Simulation summary

When the reaction GaCl3(g) → GaCl2* + Cl* (dissociative adsorption; GaCl2 goes to the P atom and Cl to the In atom) at two bonded surface atoms (bare In and bare P) on bare InP(111)A(2×2) slab (surface cell area 1.80 nm²) is calculated with r²SCAN+rVV10, the Ga-P distance at the transition state (a bond that the reaction forms) is 2.34 Å, the Cl-In distance at the transition state (a bond that the reaction forms) is 2.60 Å, the Ga-Cl distance at the transition state (a bond that the reaction breaks) is 2.48 Å and the lower bound on the transition state's imaginary frequency is 42 cm-1.